DFT results

v2-sregTM predicts that the Ta$_{V}^{0}$ defect in V$_2$TaNbO$_8$ (Immm) (36-atom cell) has an electronic DOS in a window of about ±0.4 eV centered on the Fermi energy of 0.318 states/eV per atom, a DOS spin polarization near E$_F$ of 68.58 %, a net spin magnetic moment per cell of 11.68 Bohr magnetons and a largest local spin magnetic moment μ$_{spin}$ of 1.975 Bohr magnetons.